First-principles data

| Compound | Space group | System | Functional | Result |
|---|---|---|---|---|
| Mg3GaN | Pm-3m | - | DFT (r2SCAN) | formation energy -0.46 eV/atom |
| HfZr2N | Cmc2_1 | interstitial Be | DFT (r2SCAN) | Be–host binding energy for a single guest atom -1.03 eV; ΔV on adding one Be atom 11.2 Å3; ΔM_tot of the cell on adding one Be atom 0.00 μ_B |